DFT results

At the r2SCAN meta-GGA level, Ba3Ti3PO8 in P1 (far pair) (remark: doubtful) shows a pair binding energy (negative = bound) of -1.664 eV.

At the DFT-LDA level, triclinic Cu₁₀In₅B₅As₂S₁₈ in P1 (dopants far apart) (remark: doubtful: it includes the strain energy of another functional's geometry) shows a pair binding energy (negative = bound) of -0.094 eV.

At the HSE06 hybrid DFT level, triclinic ordered Ta₀.₂₅Nb₁.₇₅C in P1̄ (dopants far apart) (remark: doubtful: it includes the strain energy of another functional's geometry) shows a pair binding energy (negative = bound) of 0.001 eV.

At the CHGNet 0.3.0 (machine-learned potential) level, Ni7PdPt8 in C2/m (far pair) shows a pair binding energy (negative = bound) of -0.002 eV.

At the DFT (PBEsol) level, monoclinic In₂AlGa₅As₆Sb₂ in Pm (near configuration) shows a pair binding energy (negative = bound) of -0.007 eV.

According to optB88-vdW, Y4IrSi7 in P-6m2 (middle pair) (remark: doubtful: it includes the strain energy of another functional's geometry) has a pair binding energy (negative = bound) of 0.791 eV.

According to DFT-LDA, triclinic Cu₁₀Sn₅Te₁₃I₂ in P1 (near configuration) (remark: doubtful: it includes the strain energy of another functional's geometry) has a pair binding energy (negative = bound) of 0.258 eV.

According to DFT (PBEsol), monoclinic Ga₃B₁₅P₁₆O₂ in Cm (middle dopant pair) (remark: doubtful: the cells may differ in a second way, such as a distortion that only some of them made, so their differences needn't come from the stated change) has a pair binding energy (negative = bound) of -4.556 eV.

According to HSE06 hybrid DFT, Mg7PbGe4 in C2/m (close pair) (remark: doubtful: it includes the strain energy of another functional's geometry) has a pair binding energy (negative = bound) of 0.066 eV.

According to r2SCAN+D3(BJ)-ATM+SOC, triclinic In₈PCAs₆ in P1 (near configuration) (remark: doubtful: it includes the strain energy of another functional's geometry) has a pair binding energy (negative = bound) of 0.056 eV.

At the PET-OMAD-S (machine-learned potential) level, tetragonal Ni₇SiAl₈ in I4/mmm (near configuration) shows a pair binding energy (negative = bound) of 0.036 eV.

At the r2SCAN+D3(BJ)-ATM+SOC level, Ru2Zn11In in Pmma (middle pair) (remark: doubtful: it includes the strain energy of another functional's geometry) shows a pair binding energy (negative = bound) of -0.101 eV.